1. Cu3PO4 in P-3m1, electrons: HSE06+SOC thermopower S with 1e+18 carriers/cm³ at 300 K -532 μV K⁻¹, thermopower S with 1e+19 carriers/cm³ at 300 K -336 μV K⁻¹, thermopower S with 1e+20 carriers/cm³ at 300 K -159 μV K⁻¹, thermopower S with 1e+21 carriers/cm³ at 300 K -31 μV K⁻¹
2. Mo3InSe3 in P63/m, No. 176, hole carriers: HSE06+SOC thermopower S with 1e+18 carriers/cm³ at 300 K 9 μV K⁻¹, thermopower S with 1e+19 carriers/cm³ at 300 K 14 μV K⁻¹, thermopower S with 1e+20 carriers/cm³ at 300 K 12 μV K⁻¹
3. Zr3Ba4O10 in I4/mmm, No. 139, negative charge carriers (e⁻): HSE06+SOC thermopower S with 1e+18 carriers/cm³ at 300 K -469 μV K⁻¹, thermopower S with 1e+19 carriers/cm³ at 300 K -273 μV K⁻¹, thermopower S with 1e+20 carriers/cm³ at 300 K -103 μV K⁻¹, thermopower S with 1e+21 carriers/cm³ at 300 K -42 μV K⁻¹
4. palladium diarsenide in Pa-3, No. 205, negative charge carriers (e⁻): HSE06+SOC thermopower S with 1e+18 carriers/cm³ at 300 K 14 μV K⁻¹, thermopower S with 1e+19 carriers/cm³ at 300 K 14 μV K⁻¹, thermopower S with 1e+20 carriers/cm³ at 300 K 10 μV K⁻¹, thermopower S with 1e+21 carriers/cm³ at 300 K -30 μV K⁻¹